1. Ba2CaTeO6 (Fm-3m), neutral O vacancy: DFT-r2SCAN vacancy-induced change in total magnetic moment 0.00 μ_B
2. LaIr2 (Fd-3m): DFT-r2SCAN degree of current spin polarization (negative when minority-spin dominated) 0.00 %, min. plasma freq. over all directions 2.51 eV, max. eigenvalue of the ωp tensor 2.51 eV, resistivity × mean free path (ρλ) 31.7 10⁻¹⁶ Ω m², ρ0λ along the optimal transport axis 31.7 10⁻¹⁶ Ω m², (ρλ)_max (worst axis) 31.7 10⁻¹⁶ Ω m²
3. (110)-oriented As3GeInZn surface (C2221): DFT-r2SCAN γ_surf 0.8 J/m2
4. Al2CaO16Si6 (P1): DFT-r2SCAN theoretical density 2.60 g/cm3, energy above the convex hull of competing phases 21 meV atom⁻¹, crystal binding energy relative to isolated atoms 6.43 eV/atom
5. Sc4NiIr3 intermetallic (I4/mmm): DFT-r2SCAN calculated band-gap energy 0.0 eV
6. Al2BeN4Si (Pmn21), no spin: r2SCAN+rVV10 average volume per atom 9 Å^3/atom
7. rhodium bismuth sulfide (Rh3Bi2S2) (C2/m): r2SCAN+rVV10 magnetic moment per atom 0.0 Bohr magnetons per atom
8. zirconium copper silicide (ZrCu6Si2) (P4/mmm), (102) face: DFT-r2SCAN γ_surf 1.6 J/m2
9. copper rhodium sulfide (CuRhS4) (P21/c): DFT-r2SCAN bulk modulus B 112 GPa
10. tantalum sulfide (Ta6S) (P-1): r2SCAN+rVV10 heat of formation -0.3 eV/atom
11. barium neodymium copper telluride (BaNdCuTe3) (Cmcm), (001) face: DFT-r2SCAN (remark: perhaps lowered by a distortion) γ_surf 0.4 J/m2
12. zinc indium tin oxide (ZnIn2SnO6) (R3): r2SCAN+rVV10 theoretical density 7.09 g/cm3, energy above the convex hull of competing phases 33 meV atom⁻¹, crystal binding energy relative to isolated atoms 4.59 eV/atom
13. hafnium silicide (Hf3Si2) (P4/mbm), (211) face: DFT-PBEsol γ_surf 2.2 J/m2
14. LiY4Zn3 intermetallic (I4/mmm), (114) face: DFT-r2SCAN E_vac − EF 3.5 eV
15. sodium bismuth telluride (NaBiTe2) (R-3m): DFT-r2SCAN magnetic moment per atom 0.0 Bohr magnetons per atom
16. cubic perovskite BaNbO3 (Pm-3m), (211) surface: r2SCAN+rVV10 γ_surf 1.8 J/m2
17. Al8Cu7LiS32Zn16 (I-42m): B3LYP calculated band-gap energy 3.2 eV
18. AsIrTe (P213), He interstitial (He_{i}): DFT-r2SCAN (remark: in a cell of 12 atoms) He–host binding energy for a single guest atom -2.26 eV, partial atomic volume of a single added He atom 5.5 Å^3
19. Cu3Ag4 intermetallic (I4/mmm): DFT-r2SCAN average volume per atom 15 Å^3/atom
20. thallium indium sulfide (TlIn3S5) (C2/m), (201) face: DFT-r2SCAN γ_surf 0.3 J/m2
21. K2O7TeU (P21/c): DD-r2SCANH with spin-orbit coupling DD-r²SCANH Eg(min. direct) − Eg(fundamental) 0.04 eV
22. zirconium tungsten carbide (ZrW15C16) (Fmm2): DFT-r2SCAN elastic shear modulus 261 GPa, Young's modulus of elasticity 638 GPa
23. CrIrO4 (I41md): DFT-r2SCAN bulk modulus B 253 GPa
24. HfGe (Immm): DFT-r2SCAN elastic shear modulus 44 GPa, Young's modulus of elasticity 117 GPa